At the rev-vdW-DF2 level, the MoOBr3 adsorbate on a Mo/Si-terminated (110) slab of tetragonal MoSi2 shows a shortest interfacial Mo–Si bond, adsorbate Mo to surface Si of 2.51 Å, a shortest bond between an Mo atom of the adsorbate and an Mo atom of the surface of 2.88 Å, a shortest interfacial Br–Mo bond, adsorbate Br to surface Mo of 2.68 Å, a shortest interfacial Br–Si bond, adsorbate Br to surface Si of 2.91 Å, a shortest interfacial O–Mo bond, adsorbate O to surface Mo of 2.06 Å and a Mo–Br bond distance in the adsorbate of 2.64 Å.